Computed values

[r²SCAN] amorphous InGaZnO4 cooled from the melt at 270 K/ps, O atom (bonded to 1 In and 2 Zn; to 1 In and 3 Zn without the defect; 2.11 Å from the defect) at an O vacancy (charge +2; the missing O was bonded to 1 In, 1 Ga and 2 Zn; nearest metals In at 2.2 Å, Ga at 2.4 Å, Zn at 2.4 Å, Zn at 2.5 Å and In at 3.6 Å) (remark: such values missed their lab check; a learned potential made the glass): NQCC C_Q for ¹⁷O = 5.00 MHz, η (EFG) = 0.46